Ti₃Mo₂Pt in No. 65 | OFR2 (remark: doubtful: it includes the strain energy of another functional's geometry) | ΔEf: -0.5 eV/atom